Calculated properties

Formula	Space group	Case	measured	Method	Remark	Result
γ′-Ni3Al	Pm-3m	+1.6% uniaxial strain along [111]	unstrained Ni3Al (Cu3Au type, Pm-3m): band gap = 0 eV (a metal, no gap)	LDA	-	calculated Eg 0.00 eV
V3WCN2	Imm2, #44	-	-	PET-OMAD-S (machine-learned potential)	without LO-TO splitting	maximum zone-center phonon frequency (no LO-TO splitting) 729 cm^-1